Q: What does rev-vdW-DF2 give for Sn2PtSSe5 in P3m1?
A: The lattice constant a is 3.801 Å and the unit-cell parameter c is 17.04 Å.

Q: What does r2SCAN meta-GGA give for H substituting for N (next to 2 Nb and 4 Ti) in Ti₂NbVN₄ in Pmmm, orthorhombic (25% H)?
A: The lattice constant a is 2.973 Å, the lattice parameter b is 4.208 Å, the unit-cell parameter c is 6.047 Å, the average distance from the impurity site to the 6 nearest atoms is 2.141 Å and the volumetric strain based on volume per atom is -1.966 %.

Q: What does GGA-PBEsol give for pyrite-type CdS₂ in Pa3̄, cubic?
A: The lattice constant a is 6.286 Å.
When it is measured, a = 6.303 Å (pyrite).

Task: estimate the GGA-PBEsol result for S substituting for Cl in B1 sodium chloride (1 in 27).
Answer: lattice constant a 5.616 Å, average distance from the impurity site to the 6 nearest atoms 2.842 Å and volumetric strain based on volume per atom 0.291 %

Task: estimate the GGA-PBE result for Sn substituting for Al (site 4 of 4) in MgZnAl₄O₈ in P1, triclinic (1 in 8).
Answer: lattice constant a 3.162 Å, lattice parameter b 5.479 Å, unit-cell parameter c 8.693 Å, average distance from the impurity site to the 6 nearest atoms 2.231 Å and volumetric strain based on volume per atom 4.717 %

Q: What does r2SCAN+D3(BJ) give for Bi substituting for Se (next to 3 Hf) in HfTiS2Se2 in P3m1 (1 in 8)?
A: The lattice constant a is 3.555 Å, the unit-cell parameter c is 12.19 Å, the average distance from the impurity site to the 3 nearest atoms is 3.077 Å and the volumetric strain based on volume per atom is 0.355 %.

Task: estimate the r2SCAN meta-GGA result for Sb substituting for Sn (4-fold site) in GeSn₅N₈ in F4̄3m, cubic (20% Sb).
Answer: lattice constant a 8.990 Å, average distance from the impurity site to the 4 nearest atoms 2.095 Å and volumetric strain based on volume per atom 2.445 %

Task: estimate the r2SCAN meta-GGA result for Ga substituting for Si in Y₂AlSi₂ in C2/m, monoclinic (1 in 14).
Answer: lattice constant a 7.012 Å, lattice parameter b 8.780 Å, unit-cell parameter c 4.088 Å, average distance from the impurity site to the 3 nearest atoms 2.558 Å and volumetric strain based on volume per atom 0.420 %

Task: estimate the GGA-PBEsol result for Fe substituting for Ti in Ruddlesden–Popper Sr₃Ti₂O₇ (1 in 4).
Answer: lattice constant a 3.857 Å, unit-cell parameter c 20.13 Å, average distance from the impurity site to the 6 nearest atoms 1.893 Å and volumetric strain based on volume per atom -2.308 %

Q: What does rev-vdW-DF2 give for SnAsSe₃ in R3̄, rhombohedral?
A: The lattice constant a is 6.950 Å, the unit-cell parameter c is 20.43 Å, the mass density is 5.019 g cm⁻³, the average nearest-neighbor distance is 2.506 Å and the mean layer spacing is 6.811 Å.

Q: What does GGA-PBEsol give for Ga substituting for In (next to 2 As and 2 P) in In₄PAs₃ in P4̄m2, tetragonal (1 in 16)?
A: The lattice constant a is 4.254 Å, the unit-cell parameter c is 12.00 Å, the average distance from the impurity site to the 4 nearest atoms is 2.450 Å and the volumetric strain based on volume per atom is -1.378 %.

Task: estimate the GGA-PBEsol result for Zr substituting for Sc in scandium monosulfide in Immm, orthorhombic (under -0.75% of biaxial strain in the (110) plane, 25% Zr).
Answer: lattice constant a 3.616 Å, lattice parameter b 3.675 Å, unit-cell parameter c 5.114 Å, average distance from the impurity site to the 6 nearest atoms 2.581 Å and volumetric strain based on volume per atom 0.235 %